Calculated properties

r2SCAN predicts that orthorhombic Lu<sub>2</sub>O<sub>3</sub> (space group Pbcn) has a computed minimum vertical gap between the valence and conduction bands of 4.69 eV. As measured, Lu2O3 (cubic, Ia-3) has a band gap of 5.8 eV.